Calculated properties

According to rev-vdW-DF2, a single rhenium adatom on a bare GaN(10-10) surface (remark: the same calculation in r2SCAN+rVV10 missed its lab check on metal adatoms; the adatom is metastable, as it's lower once it enters or rearranges the surface) has an adsorption energy from the free atom (negative if bound) of -3.683 eV.
According to RPBE, a single Pt adatom on Pt(111) under 1.5% of biaxial tension (remark: the same calculation in r2SCAN+rVV10 missed its lab check on metal adatoms; the program warned about an electronic state) has an adsorption energy from the free atom (negative if bound) of -4.038 eV.
At the r2SCAN+rVV10 level, an individual Si atom on the (0001) surface of Zn (remark: not checked against measurements) shows an adsorption energy from the free atom (negative if bound) of -3.195 eV.
At the rev-vdW-DF2 level, a lone Pd adatom on Ti-terminated TiN(111) with nothing else adsorbed (remark: the same calculation in r2SCAN+rVV10 missed its lab check on metal adatoms; the program warned about an electronic state) shows an adsorption energy from the free atom (negative if bound) of -4.763 eV.
At the r2SCAN+rVV10 level, an individual Sn atom on the (111) surface of Pd (remark: this method missed its lab check on metal adatoms; the slab's magnetism may be an artefact) shows an adsorption energy from the free atom (negative if bound) of -5.130 eV.
At the PBEsol level, an isolated Co adatom on 2 ML of pseudomorphic Ag on Mo(110) (remark: the same calculation in r2SCAN+rVV10 missed its lab check on metal adatoms; the added element's arrangement is assumed) shows an adsorption energy from the free atom (negative if bound) of -3.132 eV.
At the r2SCAN+rVV10 level, an individual Al atom on the (0001) surface of Os (remark: this method missed its lab check on metal adatoms) shows an adsorption energy from the free atom (negative if bound) of -4.572 eV.
According to PBEsol, a single C adatom on bare GaAs(110) (remark: not checked against measurements; the adatom is metastable, as it's lower once it enters or rearranges the surface) has an adsorption energy from the free atom (negative if bound) of -4.726 eV.
At the rev-vdW-DF2 level, an isolated Ga adatom on clean anatase TiO2(101) (remark: the same calculation in r2SCAN+rVV10 missed its lab check on metal adatoms) shows an adsorption energy from the free atom (negative if bound) of -2.586 eV.
At the RPBE level, an individual C atom on the (0001) surface of Hf (remark: not checked against measurements; the adatom is metastable, as it's lower once it enters or rearranges the surface; the slab's magnetism may be an artefact) shows an adsorption energy from the free atom (negative if bound) of -7.895 eV.
At the RPBE level, a single silicon adatom on a bare NiAl(110) surface (remark: not checked against measurements) shows an adsorption energy from the free atom (negative if bound) of -3.915 eV.
At the PBEsol level, a single Mn atom adsorbed on Ru(0001) at a biaxial strain of −1.5% (remark: the same calculation in r2SCAN+rVV10 missed its lab check on metal adatoms) shows an adsorption energy from the free atom (negative if bound) of -3.932 eV.
At the PBEsol level, an isolated Pt atom on bare Ge(100) with tilted surface dimers in p(2×2) order (remark: the same calculation in r2SCAN+rVV10 missed its lab check on metal adatoms; the adatom is metastable, as it's lower once it enters or rearranges the surface) shows an adsorption energy from the free atom (negative if bound) of -5.475 eV.
According to HSE06+D3(BJ)//r2SCAN+rVV10, an adsorbed C monomer on ML 1T-HfS2 (remark: not checked against measurements; the adatom is metastable, as it's lower once it enters or rearranges the surface) has an adsorption energy from the free atom (negative if bound) of -3.232 eV.
At the HSE06+D3(BJ)//r2SCAN+rVV10 level, a lone In adatom on F/Si(111) with every first-layer Si atom bearing one F (remark: the same calculation in r2SCAN+rVV10 missed its lab check on metal adatoms; the program warned about an electronic state; an idealized termination) shows an adsorption energy from the free atom (negative if bound) of -1.730 eV.
According to PBEsol, an individual H atom on the (100) surface of Au (remark: not checked against measurements) has an adsorption energy from the free atom (negative if bound) of -2.435 eV.
According to RPBE, a single Mg adatom on Al(110) (remark: the same calculation in r2SCAN+rVV10 missed its lab check on metal adatoms) has an adsorption energy from the free atom (negative if bound) of -1.332 eV.
At the RPBE level, a single zinc adatom on a bare RuAl(110) surface (remark: the same calculation in r2SCAN+rVV10 missed its lab check on metal adatoms) shows an adsorption energy from the free atom (negative if bound) of -1.175 eV.
At the RPBE level, a single Fe adatom on W(211) (remark: the same calculation in r2SCAN+rVV10 missed its lab check on metal adatoms) shows an adsorption energy from the free atom (negative if bound) of -4.318 eV.
According to PBEsol, an individual Si atom on the (110) surface of Ag (remark: not checked against measurements) has an adsorption energy from the free atom (negative if bound) of -4.623 eV.
At the PBEsol level, Bi_1 on monolayer WS2 (remark: the same calculation in r2SCAN+rVV10 missed its lab check on metal adatoms; a closer site of lower spin may have been missed) shows an adsorption energy from the free atom (negative if bound) of -0.229 eV.
According to HSE06+D3(BJ)//r2SCAN+rVV10, a single Na adatom on the diamond(111)–H surface at full termination, one H per top C site (remark: the same calculation in r2SCAN+rVV10 missed its lab check on metal adatoms) has an adsorption energy from the free atom (negative if bound) of -0.295 eV.
According to r2SCAN+rVV10, an isolated Ta adatom on Co(0001) under 3% biaxial tensile strain (remark: this method missed its lab check on metal adatoms) has an adsorption energy from the free atom (negative if bound) of -6.510 eV.
According to RPBE, an isolated W adatom on 2 ML of pseudomorphic Ru on Rh(111) (remark: the same calculation in r2SCAN+rVV10 missed its lab check on metal adatoms; the added element's arrangement is assumed) has an adsorption energy from the free atom (negative if bound) of -6.121 eV.
At the rev-vdW-DF2 level, an adsorbed Mg monomer on ML 1T-ZrS2 (remark: the same calculation in r2SCAN+rVV10 missed its lab check on metal adatoms) shows an adsorption energy from the free atom (negative if bound) of -1.801 eV.
According to rev-vdW-DF2, an adsorbed Ni monomer on ML 1T-PtS2 (remark: the same calculation in r2SCAN+rVV10 missed its lab check on metal adatoms; the program warned about an electronic state) has an adsorption energy from the free atom (negative if bound) of -3.171 eV.
At the RPBE level, an isolated Co adatom on 2 ML of pseudomorphic Ni on Cu(100) (remark: the same calculation in r2SCAN+rVV10 missed its lab check on metal adatoms; the added element's arrangement is assumed) shows an adsorption energy from the free atom (negative if bound) of -3.585 eV.